| Crystal | Symmetry | Case | Functional | Remark | Result |
|---|---|---|---|---|---|
| intermetallic Ti$_{2}$Re | P-3m1, #164 | - | DFT-PBE | - | crystal density 9.90 g/cm³; energy above the lowest-energy combination of other phases -52 meV per atom; crystal binding energy relative to isolated atoms 6.44 eV per atom; total DOS at the Fermi energy 1.02 per eV per atom |
| copper iron gallium telluride Cu$_{2}$FeGaTe$_{4}$ | P-4m2, #115 | - | r2SCAN+rVV10 | - | average volume per atom 25.2 A^3/atom |
| calcium yttrium silicide CaY$_{3}$Si$_{8}$ | P-4m2, #115 | - | DFT-r2SCAN | - | net magnetic moment μ 0.00 μB/atom |
| sodium magnesium rhodium hydride NaMgRhH$_{6}$ | F-43m, #216 | - | DFT-r2SCAN | - | net magnetic moment μ 0.00 μB/atom |
| defect chalcopyrite Al$_{2}$ZnSe$_{4}$ | - | temperature: 300, bands: hse06, carriers: holes, doping: 19 | r2SCAN's bands fitted to HSE06's (with spin-orbit coupling) | - | bandgap of the input band structure (HSE06 with SOC) 3.17 eV |
| strontium mercury titanium oxide SrHgTi$_{2}$O$_{6}$ | R3, #146 | - | DFT-r2SCAN | - | net magnetic moment μ 0.00 μB/atom |
| Cs2TaSbO6 | P21/m | - | DFT-HSE06 | - | calculated E$_{gap}$ 4.26 eV |
| vanadium rhenium boride VRe$_{2}$B$_{4}$ | Immm, #71 | - | DFT-PBE | - | average volume per atom 9.2 A^3/atom |
| RbBrO3 | R3m | - | DFT-HSE06 | - | calculated E$_{gap}$ 5.24 eV |
| intermetallic Y$_{2}$RuAl | Fm-3m, #225 | - | a learned potential, quasi-harmonic to first order, on a structure that the potential relaxed and DFT didn't | - | average linear thermal expansion coefficient at room temperature (machine-learning potential) 9.1 ppm/K; MLIP-predicted mean CLTE, 300 K to 1000 K 9.4 ppm/K; average Grüneisen parameter at room temperature from a machine-learning potential 1.34; constant-volume temperature derivative of pressure at room temperature from a machine-learned force field 2.47 MPa/K; α$_{a}$(300 K) from a machine-learned interatomic potential 9.1 ppm/K; b-axis CTE at room temperature (ML potential) 9.1 ppm/K |
| HfAs$_{2}$O$_{7}$ | R-3, #148 | - | DFT-r2SCAN | without LO-TO splitting | highest Γ-point phonon frequency 1032 1/cm |
| manganese platinum arsenide MnPtAs$_{4}$ | P2/m, #10 | - | DFT-r2SCAN | - | crystal density 8.13 g/cm³; crystal binding energy relative to isolated atoms 3.79 eV per atom; total DOS at the Fermi energy 0.241 per eV per atom |